Simulation summary

With WC, we obtain for NbAg (space group Pm-3m) a mixing energy relative to Nb and Ag in the Im-3m structure of 486.9 meV per atom.
Calculations on HfZr3O (space group Pm-3m) with DFT-PBEsol yield a cell volume per atom of 18.0 A^3/atom.
Calculations on Nb substituting for Sn in L12 Ni3Sn (space group Pm-3m) (1 in 8) with DFT-PBEsol yield a density of states within about 0.4 eV of the Fermi energy of 0.619 states/eV per atom.
Calculations on Ir3Zn2Ga (space group Cmmm) with SevenNet-0 (machine-learned potential) yield a polycrystalline shear modulus in the Voigt-Reuss-Hill approximation of 43.94 GPa, a modulus of elasticity (Hill average) of 124.0 GPa, a Poisson's ratio (Hill) of 0.411, a longitudinal sound velocity v_l (polycrystalline) of 4.372 km s⁻¹, a v_t (polycrystal) of 1.697 km s⁻¹ and a θ_D from the mean sound velocity of 237.1 K.
In experiments on CuI (F-43m), the band gap is 2.94 eV (300 K, direct). Calculations on beta-CuI (space group P-3m1) with r2SCAN+D3(BJ) yield a theoretical widest DOS gap near the Fermi level E_F of 2.146 eV and a theoretical energy separation between the highest filled and lowest empty states of 2.146 eV.
With DFT (r2SCAN), we obtain for Al substituting for Zn (site 1 of 3) in MgZnO2 (space group P3m1) (16.7% Al) a lattice parameter a of 3.238 angstrom, a c-axis lattice parameter of 15.90 angstrom, an average bond length at the dopant site (4 nearest neighbors) of 1.864 angstrom and a relative change in volume per atom of 1.714 %.
With vdW-DF-C09, we obtain for Hf substituting for Ta in 2H-TaSe2 (space group P63/mmc) (1 in 8) a substitution energy E_sub of -0.94 eV.
Calculations on MnFeS2 (space group P-4m2) with HSE06+D3(BJ) yield a total magnetic moment per atom of 1.75 μB/atom.